First-principles data

1. monoclinic Pb2TeO5 [C2/c]: DFT (r2SCAN) bulk modulus 80 GPa